DFT results

[LDA] wurtzite aluminium arsenide (10-10) (P63mc), 3.5 Å thick film: E_vac − E_CBM = 3.4 eV [expt.: AlAs (F-43m): electron affinity = 3.5 eV (300 K)]